Formula & System & Method & Remark & Shortest bond from adsorbate Cl to surface Ti [Å] \\
\hline
WCl6 adsorbed on bare TiN(100) & coverage 0.86 per nm², intact & rev-vdW-DF2 & at best metastable, as a reacted form is lower in r2SCAN+rVV10 & 2.51 \\